First-principles data

According to DFT (r2SCAN), the HfZn2Al (113) surface (P4/mmm) has an E_vac − E_F of 4.0 eV.
At the DFT (r2SCAN) level, the PrMgGe (001) surface (P4/nmm) shows an E_vac − E_F of 2.8 eV.
At the DFT (r2SCAN) level, the Re3Pd (111) surface (Pm-3m) shows an E_vac − E_F of 5.4 eV.
At the DFT (r2SCAN) level, the Li3Al2 (0001) surface (R-3m) shows an E_vac − E_F of 2.8 eV.
According to DFT (r2SCAN), the Al5Ge (111) surface (Cmmm) has an E_vac − E_F of 4.1 eV.
At the DFT (r2SCAN) level, the LaHfPt (001) surface (P4/nmm) shows an E_vac − E_F of 2.4 eV.
At the DFT-PBEsol level, the LiHg3 (30-31) surface (P6_3/mmc) shows an E_vac − E_F of 4.1 eV.
According to r2SCAN+rVV10, the (10-1) surface of Y4In2O (P21/m) has an E_vac − E_F of 3.5 eV.
According to DFT (r2SCAN), the (102) surface of Ru2WSi (P4/mmm) has an E_vac − E_F of 5.0 eV.
According to DFT (r2SCAN), the Y2Co15Ga2 (01-12) surface (R-3m) has an E_vac − E_F of 3.9 eV.
According to r2SCAN+rVV10, the La2Ni2Ag (010) surface (Immm) (non-spin-polarized) has an E_vac − E_F of 3.6 eV.
At the DFT (r2SCAN) level, the (112) surface of Sc2Ni3P4 (P-4m2) (no spin) shows an E_vac − E_F of 4.3 eV.
At the DFT-PBEsol level, the full-Heusler Ni2TiIn (110) surface (non-spin-polarized) shows an E_vac − E_F of 4.4 eV.
According to DFT (r2SCAN), the (10-17) surface of V4Ru5Zn (R-3m) has an E_vac − E_F of 4.3 eV.
At the r2SCAN+D4 level, the Zr2TaTe6 (20-1) surface (C2/m) shows an E_vac − E_F of 4.8 eV.
According to DFT (r2SCAN), the ThGa2 (110) surface (I4_1/amd) has an E_vac − E_F of 3.8 eV.